Simulation summary

At the DFT-HSE06 level, GaBN2 (Aem2) shows a theoretical minimum direct band gap of 4.623 eV.
According to rev-vdW-DF2, ZrMo2O8 (C2/m) (-0.8% uniaxial strain along [001]) has a theoretical minimum direct band gap of 3.024 eV.
According to r2SCAN+D3(BJ), Pt3S8Sn (C2/m, monoclinic) has a theoretical minimum direct band gap of 1.494 eV.
At the rev-vdW-DF2 level, Mo2STe7W2 (P3m1, trigonal) (remark: doubtful: the gap is so narrow that the bands may be crossed or inverted) shows a theoretical minimum direct band gap of 0.309 eV.
According to LMBJ, Cu2MgSSe3Si (Cm, monoclinic) (at the lattice parameters of Cu2MnSiSSe3) has a theoretical minimum direct band gap of 1.814 eV.
At the HSE06+D3 level, HfPtO4 (Cmmm) (started as P2/m) shows a theoretical minimum direct band gap of 2.208 eV and a ΔE relative to I41md of -20.49 meV per atom.
At the DFT-HSE06 level, Na4O5Te (I4, tetragonal) ((110) in-plane biaxial strain of -0.5%) shows a theoretical minimum direct band gap of 3.838 eV, an E(ε) − E(0) of 0.208 meV per atom and a half-trace of the in-plane stress tensor (compression negative) of -0.524 GPa.
At the rev-vdW-DF2 level, Ga2InSe2Te (P3m1, trigonal) (under an applied pressure of 1.5 GPa) (remark: doubtful: the gap is so narrow that the bands may be crossed or inverted) shows a theoretical minimum direct band gap of 0.112 eV.
According to DD-r2SCANH, AlGa4InO12Sc2 (C2, monoclinic) (+2% strain along [100], no Poisson relaxation) has a theoretical minimum direct band gap of 5.577 eV.
At the PBEsol+D3(BJ) level, H2PbSr3 (Cmcm, orthorhombic) (remark: doubtful: the gap is so narrow that the bands may be crossed or inverted) shows a theoretical minimum direct band gap of 0.094 eV.
At the DFT (LDA) level, AuF6Rb (R-3, rhombohedral) shows a theoretical minimum direct band gap of 2.402 eV.
At the DD-PBE0 level, F3HgTl (Pm-3m, cubic) shows a theoretical minimum direct band gap of 6.185 eV and a median of the optical transition energies of 9.965 eV.
According to revPBE0, LiLa2TaO6 (P21/c) (remark: doubtful: the step to a band edge, which was taken from another method's bands, may not hold here) has a theoretical minimum direct band gap of 6.534 eV.
At the DFT-r2SCAN level, LaInHgS3 (Cmcm) (+0.5% uniaxial strain along [100]) shows a theoretical minimum direct band gap of 1.212 eV.
According to evGW0@r2SCAN, Al3AsS3 (Cm, monoclinic) has a theoretical minimum direct band gap of 2.910 eV and a median of the optical transition energies of 7.525 eV.
At the RS-DDH level, GeMg2Te4 (I-42m, tetragonal) (at the lattice parameters of Mg2SiTe4) shows a theoretical minimum direct band gap of 2.309 eV.